magnesium cluster (n = 6) on a bare InP(110) substrate, most stable structure located, not reacted with the substrate by DFT (PBEsol) (remark: the same calculation in r2SCAN+rVV10 missed its lab check; a larger cell may hold a lower, longer shape; rests on an intact structure that is metastable against reacting with the surface; the flat form isn't level) → energy to split into adsorbed clusters of 4 and 2 atoms 1.19 eV